AK13 gives cubic Be6NiO8 (Fm-3m, No. 225) a mean electron mass of 1.12 electron masses.
MS0 predicts that monoclinic AgNCO (P21/m, No. 11) has a mean electron mass of 1.67 electron masses.
SG4 gives SrCaCr2O8 (I-4m2) a mean electron mass of 1.36 electron masses.
PBEsol predicts that monoclinic FrRbCu2Te2 (Cm, No. 8) has a mean electron mass of 0.17 electron masses.
PBEsol gives triclinic Sn3GeRuP4 (P1, No. 1) (remark: doubtful) a mean electron mass of 0.21 electron masses.
r2SCAN predicts that CaAl2Te4 (P4/nbm) has a mean electron mass of 0.28 electron masses.
N12 gives monoclinic CdMg2Zn2O5 (C2, No. 5) a mean electron mass of 0.27 electron masses.
LDA gives a sheet of monoclinic ordered Hf0.25Zr0.75S2 (P2/m, No. 10) (2L) (remark: doubtful) a mean electron mass of 0.49 electron masses.
mTASK gives a sheet of tetragonal ZrOTe (P4/nmm, No. 129) (2L) a mean electron mass of 0.99 electron masses.
BEEF-vdW predicts that monoclinic Mg2ZnN2 (C2/m, No. 12) has a mean electron mass of 0.19 electron masses.
PBEsol predicts that Cs2Mg2KTlTe4 (Cm) (remark: doubtful) has a mean electron mass of 0.40 electron masses.
HSE06+D3 predicts that a sheet of trigonal SrH2S2 (P-3m1, No. 164) (1 ML) has a mean electron mass of 0.56 electron masses.